Compound, System, Functional, Remark, Segregation energy from its most stable site in bulk Ru (negative if bound) [eV]
interstitial C at the asymmetric 86° grain boundary (8 -9 1 5)/(4 -3 -1 -15) in hcp Ru, "site ranked 17 of 84 from the most stable by a learned potential, 0.97 solute atoms per nm²", PBEsol, not checked against measurements, -1.19